Computed values

OsSbP [P21/c] | HSE | cell volume per atom: 17.7 Å³/atom
trigonal WMoSe2S2 [P3m1] | r2SCAN+rVV10 | cell volume per atom: 19.3 Å³/atom
tetragonal Sm2ErAu3Sb4 [I-42d] | r²SCAN (remark: 4f moments left out) | total magnetic moment per atom: 0.00 Bohr magnetons per atom
hexagonal Pt5Al (10-12) surface [P-62m] | r²SCAN | surface formation energy: 1.68 J/m²
SrCu2Si2 [I4/mmm] | r2SCANh | ρ_calc: 5.21 g cm⁻³ | E_hull (compound itself excluded from the hull): 31 meV/atom
BaZr5TlN [Pmmn] | GGA-PBEsol | total magnetic moment per atom: 0.00 Bohr magnetons per atom
Cs2Hf2O5 [C2/m] | r²SCAN | rigidity modulus: 26 GPa | Young's modulus: 69 GPa
tetragonal BeGa2SiAs4 [I-4] | r²SCAN | total magnetic moment per atom: 0.00 Bohr magnetons per atom
tetragonal Sc2N [I4/m] | r²SCAN | cell volume per atom: 17.3 Å³/atom
baryte (BaSO4), (101) face | GGA-PBEsol | surface formation energy: 0.46 J/m²
tetragonal Ta2MoSi [P42/n] | r²SCAN | rigidity modulus: 85 GPa | Young's modulus: 226 GPa
Mg2Sn3Se5S3 [P213], (100) surface | r2SCAN+rVV10 | surface formation energy: 0.36 J/m²
tetragonal CuTi8Sn7F48 [P4/m] | r²SCAN | ΔH_f: -3.13 eV/atom
VNiB [Pnma] | r²SCAN | total magnetic moment per atom: 0.00 Bohr magnetons per atom
tetragonal InAlP2 [P-4m2] | HSE06 with spin-orbit coupling where it matters, averaged at 300 K, over all directions | HSE06 mean hole effective mass m_h*: 0.51 mₑ
Tl2SrTe2 [P4/nmm] | HSE | computed minimum direct band gap: 0.86 eV | computed band-gap energy (incl. SOC): 0.25 eV
orthorhombic Ag3As [Pmmn] | r²SCAN | bulk elastic modulus: 93 GPa
orthorhombic Mg8SbTe6I [Pmn21] | r2SCAN+rVV10 | total magnetic moment per atom: 0.00 Bohr magnetons per atom
monoclinic Ba2WO2N2 [P21/c] | r²SCAN | ρ_calc: 6.47 g cm⁻³ | E_hull (compound itself excluded from the hull): -56 meV/atom
triclinic FeWO4 [P-1] | r2SCAN+U | rigidity modulus: 61 GPa | Young's modulus: 161 GPa
hexagonal Mg2CuZn3 (11-21) surface [P63/mmc] | r²SCAN | surface formation energy: 1.28 J/m²
orthorhombic Mg9Sb2AsN3 [Cmmm], carriers: holes | HSE | HSE06 hole effective mass along the lightest direction: 0.22 mₑ | HSE06-calculated hole mass m_h along the highest-mass direction: 0.61 mₑ | assured hole DOS mass m_dh calculated with the HSE06 hybrid functional: 0.41 mₑ | hole Fermi surface complexity factor (HSE06): 1.2 | assured hole Fermi surface complexity factor (HSE06): 1.2 | min[E_VB1(k) − E_VB2(k)] for the top two valence bands near the VBM (HSE06): 0.03 eV
Gd2IrTe [Pnma] | r2SCAN+rVV10 (remark: with spin-orbit coupling) | E_hull (compound itself excluded from the hull): 31 meV/atom
ScFe4Co3 [P4/mmm] | r²SCAN | ρ_calc: 7.29 g cm⁻³ | E_hull (compound itself excluded from the hull): 117 meV/atom | cohesive energy: 4.72 eV/atom | DOS(E_F): 0.22 per eV per atom
tetragonal Mn3Ir3Pd2 [P4mm] | r²SCAN | rigidity modulus: 108 GPa | Young's modulus: 273 GPa
monoclinic PdSn3V16O48 [P2] | r²SCAN | total magnetic moment per atom: 0.00 Bohr magnetons per atom
tetragonal SrPd2Ge2 (001) surface [I4/mmm], sites: 2 | RPA, on RPBE's structures | adsorption energy ΔE_ads of H at the random-phase approximation (RPA) level: -0.21 eV | adsorption energy of CO in the random phase approximation: -0.61 eV | RPA relative adsorption energy E_ad(H) − E_ad(CO): 0.40 eV
Ba2CeN2 [P4/nmm] | r2SCAN+rVV10 | cell volume per atom: 27.4 Å³/atom
hexagonal MoS2 [P-62c] | HSE | computed bandgap: 1.68 eV
cubic Pt4Ga3Ge5 [P-43m] | r²SCAN | total magnetic moment per atom: 0.00 Bohr magnetons per atom
orthorhombic HfTi3N [Pmn21] | r²SCAN | cell volume per atom: 15.6 Å³/atom
half-Heusler TiPtGe [F-43m] | r2SCAN+rVV10 | cell volume per atom: 17.4 Å³/atom